compound; symmetry; theory; energy of formation [eV per atom]; experiment
antifluorite dimagnesium plumbide; -; r2SCAN; -0.17; formation enthalpy = -52.72 kJ/mol (antifluorite, 300 K)
Sc2ZrNi4Si4; Immm, #71; r2SCAN; -0.88; -
NiCuAl2; Fm-3m, #225; r2SCAN; -0.47; -
Yb(OH)2Cl; P21/m, #11; r²SCAN+rVV10; -2.16; -
CsUCl6; R-3m, #166; r²SCAN+U; -2.03; -
SrCa6Ni2; Immm, #71; r2SCAN; 0.05; -
Rb2InNpBr6; P21/c, #14; r²SCAN+rVV10; -1.71; -
TlPdPaSe3; Cmcm, #63; r²SCAN+rVV10; -1.11; -